Computed values

intermetallic Ta$_{2}$FePtSn$_{2}$ (I$\bar{4}$2d, No. 122), Fe vacancy defect (Vac$_{\mathrm{Fe}}$) by r²SCAN with HSE06 band edges (remark: further charges may be stable) -> transition level above valence band (+2/+1) 1.05 eV, transition level below conduction band (+2/+1) 0.36 eV, transition level above valence band (+1/0) 1.13 eV, transition level below conduction band (+1/0) 0.28 eV, transition level above valence band (0/-1) 1.23 eV, transition level below conduction band (0/-1) 0.18 eV
zinc beryllium selenide (Zn$_{3}$BeSe$_{4}$) (I$\bar{4}$2m, No. 121), Zn-on-Se antisite defect (Zn$_{\mathrm{Se}}$) by DD-RSH-CAM -> transition level above valence band (-1/-2) 3.51 eV, transition level below conduction band (-1/-2) 0.09 eV
rubidium yttrium sulfide (RbYS$_{2}$) (R$\bar{3}$m, No. 166), substitutional Cr impurity at the Y site (Cr$_{\mathrm{Y}}$) by DD-RSH-CAM -> transition level above valence band (+2/0) 0.78 eV, transition level below conduction band (+2/0) 3.29 eV, transition level above valence band (0/-1) 2.33 eV, transition level below conduction band (0/-1) 1.74 eV
sulvanite Cu$_{3}$VS$_{4}$ (P$\bar{4}$3m, No. 215), H interstitial (H$_{\mathrm{i}}$) by r²SCAN with HSE06 band edges -> transition level above valence band (+1/0) 0.90 eV, transition level below conduction band (+1/0) 1.14 eV, transition level above valence band (0/-1) 1.98 eV, transition level below conduction band (0/-1) 0.05 eV
Ho$_{2}$Si$_{4}$CN$_{6}$ (P2$_{1}$/c, No. 14), substitutional Zr impurity at the Ho site (Zr$_{\mathrm{Ho}}$), site 4e at 0.16 0.09 0.42 by HSE06 (remark: 4f levels left out) -> transition level above valence band (+1/0) 3.22 eV, transition level below conduction band (+1/0) 1.20 eV, transition level above valence band (0/-1) 3.96 eV, transition level below conduction band (0/-1) 0.46 eV
delafossite CuGaO$_{2}$, substitutional Ni impurity at the Cu site (Ni$_{\mathrm{Cu}}$) by HSE06 -> transition level above valence band (+1/0) 0.57 eV, transition level below conduction band (+1/0) 1.88 eV, transition level above valence band (0/-1) 2.38 eV, transition level below conduction band (0/-1) 0.07 eV
SrGeO$_{3}$ (P$\bar{1}$, No. 2), O vacancy defect (Vac$_{\mathrm{O}}$), site 2i at 0.04 0.41 0.4 by HSE06 (remark: further charges may be stable) -> transition level above valence band (+2/0) 2.44 eV, transition level below conduction band (+2/0) 2.81 eV
LaSiP3 (P21/c), P vacancy, site 4e at 0.32 0.71 0.74 by HSE06 (remark: further charges may be stable) -> transition level above valence band (+1/0) 1.25 eV, transition level below conduction band (+1/0) 0.02 eV
wurtzstannite Cu$_{2}$HgGeS$_{4}$, Ge vacancy defect (Vac$_{\mathrm{Ge}}$) by HSE06 (remark: further charges may be stable) -> transition level above valence band (+2/0) 0.57 eV, transition level below conduction band (+2/0) 0.61 eV, transition level above valence band (0/-2) 0.73 eV, transition level below conduction band (0/-2) 0.46 eV
silver tantalum oxide (AgTaO$_{3}$) (R$\bar{3}$c, No. 167), H interstitial (H$_{\mathrm{i}}$) by r²SCAN with HSE06 band edges (remark: further charges may be stable) -> transition level above valence band (+1/-1) 3.31 eV, transition level below conduction band (+1/-1) 0.06 eV
silver zinc aluminum sulfide (AgZn$_{2}$AlS$_{4}$) (I$\bar{4}$2m, No. 121), substitutional F impurity at the S site (F$_{\mathrm{S}}$) by r²SCAN with HSE06 band edges (remark: further charges may be stable) -> transition level above valence band (+1/-1) 2.35 eV, transition level below conduction band (+1/-1) 0.74 eV
chalcopyrite BeSnAs$_{2}$, substitutional O impurity at the As site (O$_{\mathrm{As}}$) by r²SCAN with HSE06 band edges -> transition level above valence band (+1/0) 0.03 eV, transition level below conduction band (+1/0) 1.31 eV, transition level above valence band (0/-1) 0.09 eV, transition level below conduction band (0/-1) 1.24 eV, transition level above valence band (-1/-2) 0.98 eV, transition level below conduction band (-1/-2) 0.35 eV
tetragonal GeO$_{2}$, vacancy-N pair (Vac$_{\mathrm{O}}$–N$_{\mathrm{O}}$) by PBE0 -> transition level above valence band (+2/+1) 1.64 eV, transition level above valence band (+1/-1) 3.54 eV
copper scandium indium oxide (Cu$_{2}$ScInO$_{4}$) (P$\bar{3}$m1, No. 164), Sc vacancy defect (Vac$_{\mathrm{Sc}}$) by HSE06 -> transition level above valence band (-2/-3) 1.00 eV, transition level below conduction band (-2/-3) 1.11 eV
4H-SiC (P6$_{3}$mc, No. 186), Mg interstitial (Mg$_{\mathrm{i}}$) by HSE06 (remark: further charges may be stable) -> transition level above valence band (+2/+1) 2.95 eV, transition level below conduction band (+2/+1) 0.19 eV, transition level below conduction band (+1/0) 0.05 eV
YAlTeO$_{6}$ (P$\bar{3}$1c, No. 163), substitutional Mg impurity at the Y site (Mg$_{\mathrm{Y}}$) by HSE06 (remark: further charges may be stable) -> transition level above valence band (+1/0) 0.34 eV, transition level below conduction band (+1/0) 5.30 eV, transition level above valence band (0/-1) 0.93 eV, transition level below conduction band (0/-1) 4.71 eV